First-principles data

1. triclinic C4H6O2Te2 (P-1): GGA-PBEsol (remark: doubtful) mean electron mass 2.27 m_e
2. hexagonal WSe2 (tungsten diselenide) (P-6m2), at 4 GPa: r²SCAN+D3(BJ) mean electron mass 0.50 m_e